[DFT (PBEsol)] hexagonal Fe6GeGa (P-6m2): volume = 12 Å³ per atom
[hybrid DFT (HSE06)] tetragonal TiPd3 (I4/mmm), neutral missing palladium atom (site 2 of 2), 32-atom cell: density of states within about 0.4 eV of the Fermi level = 0.372 states/eV per atom
[DFT (r2SCAN)] cubic Mn2CoAl (F-43m), cadmium on the aluminum site, 1 in 8: calculated gap between filled and empty levels = 0.000 eV
[hybrid DFT (HSE06)] tetragonal Co3Pt5 (P4/mmm), (110) slab, 7.6 Å film: work function = 4.9 eV
[hybrid DFT (HSE06)] cubic ZrVCo4 (F-43m), neutral cobalt-on-vanadium antisite, 24-atom cell, from the pure elements (remark: doubtful: it includes the strain energy of another functional's geometry): formation energy = -2.0 eV
[HSE06+D3(BJ)] monoclinic Hf2Se3Te (Pm): calculated widest gap near the Fermi level = 0.466 eV, calculated gap between filled and empty levels = 0.466 eV
[hybrid DFT (HSE06)] trigonal Cd5InHg2Zn4S12 (P3m1), far pair (remark: doubtful: it includes the strain energy of another functional's geometry): interaction energy of the pair (negative for attraction) = 0.190 eV
[DFT (r2SCAN)] monoclinic Ca3Ni2Ga3 (C2/m), (010) slab, 8.2 Å film: work function = 2.6 eV
[DFT (LDA)] rhombohedral InGa5P6 (R3), neutral phosphorus interstitial, 24-atom cell: calculated widest gap near the Fermi level = 0.268 eV, calculated gap between filled and empty levels = 0.000 eV
[DFT (LDA)] Y4SiSbTe2 (P2/m) (remark: doubtful: it includes the strain energy of another functional's geometry): formation energy = -1.3 eV per atom
[DFT (LDA)] monoclinic Li8TeSe3O16 (P2), neutral missing lithium atom (site 5 of 5), 28-atom cell (remark: doubtful: the cell, or its vacuum, may be too small for this result): largest spin moment on one atom = 0.301 μB
[DFT (PBEsol)] SrIrIn4 (Pmma), Pb substituting for In (next to 2 Ir), 1 in 16: substitution energy = 0.8 eV
[hybrid DFT (HSE06)] monoclinic InGa6P3As4 (Cm), tin on the gallium site (site 1 of 6), 1 in 18: calculated gap between filled and empty levels = 0.000 eV
[hybrid DFT (HSE06)] tetragonal CaAg2Zn2 (I4/mmm), (100) slab, 4.2 Å film: work function = 3.7 eV
[PET-OMat-S (machine-learned potential)] CoNiB2 (Pmc21): formation energy = -0.3 eV per atom
[MS-PBEl] TaPd (P4/nmm), As substituting for Ta, 1 in 16 (remark: doubtful: it includes the strain energy of another functional's geometry): substitution energy = 0.4 eV
[HSEsol] hexagonal V2AlN (P63/mmc), (11-20) slab, 5.7 Å film: calculated band gap = 0.0 eV
[HISS] 6R-TaSe2, tellurium on the tantalum site (site 2 of 2), 1 in 8: density of states within about 0.4 eV of the Fermi level = 0.353 states/eV per atom
[DFT (r2SCAN)] hexagonal CoIn (P6/mmm), zinc on the indium site (site 2 of 2), 1 in 18: density of states within about 0.4 eV of the Fermi level = 0.533 states/eV per atom, spin polarisation near the Fermi level = -46.31 %, largest spin moment on one atom = 1.717 μB
[rSCAN] rhombohedral PbSnSSe (R-3m), (10-10) slab, 3.6 Å film (remark: doubtful: it includes the strain energy of another functional's geometry): surface energy = 0.4 J/m²
[r2SCAN+rVV10] trigonal CsMnInCl6 (P312): calculated band gap = 2.9 eV
[DFT (r2SCAN)] TiVAl2 (I4/mmm), (100) surface, 5.8 Å film (remark: doubtful: the cells may be in different spin or electronic states, so their differences needn't come from the stated change): surface energy = 1.8 J/m²
[vdW-DF-cx] rhombohedral Sc4CoZnGa2 (R-3m), neutral gallium-on-scandium antisite (14-fold site), 32-atom cell, from the pure elements (remark: doubtful: it includes the strain energy of another functional's geometry): formation energy = 1.0 eV
[WC] monoclinic RbAlS2 (C2): calculated widest gap near the Fermi level = 3.377 eV, calculated gap between filled and empty levels = 3.377 eV
[OFR2] M-YTaO4 (C2/c), H substituting for O (3-fold site), 1 in 16 (remark: doubtful: differences from other cells or methods may come from unequal k-meshes, smearings or other settings): largest spin moment on one atom = 0.597 μB
[mTASK] trigonal HfZr2S4Se2 (P-3m1), neutral missing selenium atom, 63-atom cell (remark: doubtful): net spin moment of the cell = 1.933 μB
[SevenNet-0 (machine-learned potential)] orthorhombic NbW (Cmmm): formation energy = -0.1 eV per atom
[hybrid DFT (HSE06)] HgZn3Se4 (P3m1), (11-20) surface, 6.1 Å film: calculated smallest direct gap = 2.662 eV
[PET-OMAD-S (machine-learned potential)] rhombohedral CdSn3Se4 (R-3m) (remark: without LO-TO splitting): highest zone-center phonon frequency = 155 cm⁻¹
[WC] monoclinic PdNi (C2/m), (001) slab, 4.3 Å film (remark: doubtful: it includes the strain energy of another functional's geometry): surface energy = 2.2 J/m²
[DFT (r2SCAN)] tetragonal Hf2MoPd (P4/mmm), (110) slab, 7.0 Å film: surface energy = 2.2 J/m²
[DFT (PBEsol)] monoclinic Pd8AgGa2 (C2/m) (remark: without LO-TO splitting): highest zone-center phonon frequency = 230 cm⁻¹